Simulation summary

NaAg(NO$_2$)$_2$ (No. 8) by r2SCAN meta-GGA → enthalpy of formation -0.54 eV per atom
Ge$_4$P$_3$H$_7$ (No. 1) by r2SCAN meta-GGA → enthalpy of formation 0.00 eV per atom
Tl$_2$Cu$_3$InTe$_4$ (thallium copper indium telluride) (No. 132) by DFT (PBEsol) → enthalpy of formation -0.12 eV per atom
alfredopetrovite (Al$_2$(SeO$_3$)$_3$·6H$_2$O) by r2SCAN+rVV10 → enthalpy of formation -1.38 eV per atom
AgSn$_3$SbTe$_5$ (No. 8) by r2SCAN+rVV10 → enthalpy of formation -0.20 eV per atom
MgTiCu2 (I4/mmm) by r2SCAN meta-GGA → enthalpy of formation -0.07 eV per atom
Li$_3$Ca$_4$Y$_2$Al$_9$ intermetallic (No. 166) by r2SCAN meta-GGA → enthalpy of formation -0.32 eV per atom
CeTi3N5 (Cmcm) by DFT (PBE) → enthalpy of formation -1.50 eV per atom
Ca$_2$ZnGe (calcium zinc germanide) (No. 31) by r2SCAN meta-GGA → enthalpy of formation -0.53 eV per atom
V$_3$F$_8$ (vanadium fluoride) (No. 12) by r2SCAN+U → enthalpy of formation -3.12 eV per atom
LiTlSe$_2$ (lithium thallium selenide) (No. 164) by r2SCAN meta-GGA → enthalpy of formation -0.62 eV per atom
V$_6$Cr$_3$B$_2$C$_7$ (No. 38) by DFT (PBE) → enthalpy of formation -0.42 eV per atom